First-principles data

With DFT (r2SCAN), we obtain for Mn2Cr4Se7S (R3m) a maximum local magnetic moment of 4.20 Bohr magnetons, a μ_0M_s of 0.86 T and an energy gain of the FM state over the most stable alternative spin configuration of 7 meV per magnetic atom.
With r2SCAN+rVV10, we obtain for TlYZrS₆ (No. 12) a volumetric mass density of 4.63 g/cm^3 and a cohesive energy per atom of 4.87 eV/atom.
Calculations on PbEuSe₂ (No. 123) with DFT (r2SCAN) yield an enthalpy of formation of -1.5 eV/atom.
Calculations on InGaS2 (P63mc) with hybrid DFT (HSE06) yield a calculated energy band gap of 2.0 eV.
Calculations on Eu₃Lu₄O₉ (No. 12) with DFT (r2SCAN) yield a modulus of rigidity of 66 GPa and a Young's modulus E of 171 GPa.
Calculations on PdAuSn₈ (No. 21) (compare: mixture) with DFT-LDA yield a V_LDA of 23.54 Å^3/atom and an energy of formation ΔEf (DFT-LDA) of -0.193 eV/atom.
With PBEsol, harmonic, we obtain for NaTaO₃ (sodium tantalate) (No. 148) a lowest zone-centre optic phonon wavenumber calculated with PBEsol (negative when imaginary) of 112 cm^-1, an ω_max(Γ) (PBEsol, no NAC) of 780 cm^-1, a minimum phonon wavenumber over wave vectors that double the unit cell (DFT-PBEsol, negative when imaginary) of 45 cm^-1, a most negative imaginary-mode wavenumber calculated with the PBEsol functional (0 if none) of 0 cm^-1, a maximum phonon frequency (PBEsol) of 791 cm^-1 and an average phonon frequency (PBEsol) of 344 cm^-1.
Calculations on BaGdTh₂As₄ (No. 74) with r2SCAN+rVV10 yield an enthalpy of formation of -1.6 eV/atom.
With hybrid DFT (HSE06), we obtain for kyawthuite (bismuth antimonate) a calculated energy band gap of 4.3 eV.
Experiment gives SrMgF4 (Cmcm) a density of 3.9 g/cm³ (X-ray density, X-ray powder diffraction). With r2SCAN+rVV10, we obtain for SrMgF₄ (strontium magnesium fluoride) (No. 36) a volumetric mass density of 3.98 g/cm^3, an energy relative to the most stable decomposition products of 16 meV per atom and a cohesive energy per atom of 5.28 eV/atom.
With DFT (PBE), we obtain for InOF (indium oxyfluoride) (No. 70) a net magnetization of 0.0 Bohr magnetons per atom.
Calculations on CsAlSiS₄ (No. 82) with DD-RSH-CAM with spin-orbit coupling yield a calculated bandgap difference (lowest direct − fundamental, DD-RSH-CAM) of 0.03 eV.
Calculations on CsAuTe₂ (No. 127) with r2SCAN+rVV10 yield an incompressibility of 21 GPa.
Calculations on LiMg₂HgF₆ (No. 148) with DFT (r2SCAN) yield an average volume per atom of 14 Å^3/atom.
Calculations on TlPbLaSe₆ (No. 108) with r2SCAN, from the elastic constants yield a longitudinal sound velocity vl (polycrystalline average) of 3.08 km s⁻¹, a polycrystalline transverse sound velocity of 1.64 km s⁻¹ and an elastic Debye temperature of 174 K.
Calculations on Zr₄NiAl₃ (No. 38) (NM calculation) with DFT (r2SCAN) yield an enthalpy of formation of -0.5 eV/atom.
With DFT (PBE), we obtain for TiTaO4 (Cmmm) a net magnetization of 0.1 Bohr magnetons per atom.
With hybrid DFT (HSE06), we obtain for Pb₃Te₂Br₂ (No. 166) a calculated minimum vertical gap between the valence and conduction bands of 1.74 eV.
Calculations on K₂Co(SeO₄)₂·2H₂O (No. 2) with r2SCAN+U yield an enthalpy of formation of -1.3 eV/atom.
Calculations on LiAlGeN₂ (No. 164) with r2SCAN+rVV10 yield an enthalpy of formation of -0.7 eV/atom.
With r2SCAN+U, we obtain for spinel magnesium cobaltite an incompressibility of 214 GPa.
With r2SCAN+U, we obtain for PbNiSi₂O₆ (No. 15) a net magnetization of 0.0 Bohr magnetons per atom.
With DFT (r2SCAN), we obtain for Bi₂CuO₄ (copper bismuth oxide) (No. 15) a net magnetization of 0.0 Bohr magnetons per atom.
Calculations on L21 Ru₂VGa with DFT (r2SCAN) yield a net magnetization of 0.0 Bohr magnetons per atom.
With DFT (r2SCAN), we obtain for C14 MgIr₂ an incompressibility of 217 GPa.
With DFT (r2SCAN), we obtain for MnFeO₂(OH)₂ (No. 4) a volumetric mass density of 4.42 g/cm^3, an energy relative to the most stable decomposition products of 16 meV per atom and a cohesive energy per atom of 4.55 eV/atom.
Calculations on Na₂ZrCl₆ (sodium hexachlorozirconate) (No. 148) with HSE06+D3 yield a calculated energy band gap of 4.9 eV.
Calculations on Rb₂KFeF₆ (No. 87) with r2SCAN+U yield an enthalpy of formation of -2.9 eV/atom.
Calculations on LuAuSi (P-6m2) with DFT (r2SCAN) yield an incompressibility of 117 GPa.
Calculations on RbAlSe2 (C2/c) with HSEsol yield a calculated minimum vertical gap between the valence and conduction bands of 3.50 eV, a volumetric mass density of 3.85 g/cm^3 and an energy relative to the most stable decomposition products of -113 meV per atom.
Experimentally, V2O5 (Pmmn) has a density of 3.357 g/cm³ and a cohesive energy of 5.68 eV per atom (atomization enthalpy at 298 K, from measured heats, thermochemical cycle). Calculations on V₂O₅ (vanadium pentoxide) (No. 129) with DFT (r2SCAN) yield a volumetric mass density of 3.33 g/cm^3 and a cohesive energy per atom of 5.84 eV/atom.
With DFT (r2SCAN), we obtain for Li2ZrSiO5 (P4/nmm) an average volume per atom of 11 Å^3/atom.